compound  case  theory  remark  lower end of the Ta–Ta bond-length range [Å]  longest Ta–Ta bond [Å]  Ta–F bond length to the adsorbate [Å]  Ta–Cl bond length to the adsorbate [Å]
adsorbate-free Ta (110) facet  surface Ta atom (bonded to 10 Ta, and to F and Cl of the adsorbate; level with the adsorbate-free surface's top heavy atom; one of 2 alike) beside reacted ClF3 (split into Cl (on Ta) and 3 × F (on Ta)), surface coverage 0.81 nm⁻²  r²SCAN+rVV10  other products may be lower  2.78  3.39  2.25  2.58